RPBE//rev-vdW-DF2 run on CH2* on Ru(0001) bearing 1.9 pre-adsorbed 1,3-cyclohexadiene (chd) molecules per nm², 1.59 nm² cell, chd: 1,3-cyclohexadiene (remark: the same calculation in rev-vdW-DF2 missed its lab check on clean surfaces; the clean surface's cell may differ in width) finished: coverage-induced change in adsorption energy from the clean surface (positive if weaker) = 0.21 eV
r²SCAN+rVV10//rev-vdW-DF2 run on atomic I on acac-precovered Rh(111) (1.9 acac/nm²), 1.57 nm² cell, acac: acetylacetonate (remark: the same calculation in rev-vdW-DF2 missed its lab check on clean surfaces; the slab's lower magnetic state isn't used; the clean surface's cell may differ in width) finished: coverage-induced change in adsorption energy from the clean surface (positive if weaker) = 0.02 eV
r²SCAN+rVV10//rev-vdW-DF2 run on Zn(C2H5)2* on N(CH3)2-precovered Mo(110), 3.6 N(CH3)2 nm⁻², A = 1.12 nm² (remark: the same calculation in rev-vdW-DF2 missed its lab check on clean surfaces; the layer rearranges into a higher form than its reference, and a lower one may exist; an adsorbed state may be short-lived; it may split as it lands) finished: coverage-induced change in adsorption energy from the clean surface (positive if weaker) = 1.18 eV
r²SCAN+rVV10//rev-vdW-DF2 run on N2O adsorbate on Ir(111) predosed with 1.9 hfac per square nanometre, 1.61 nm² cell, hfac: hexafluoroacetylacetonate (remark: the same calculation in rev-vdW-DF2 missed its lab check on clean surfaces; the clean surface's cell may differ in width) finished: coverage-induced change in adsorption energy from the clean surface (positive if weaker) = 0.01 eV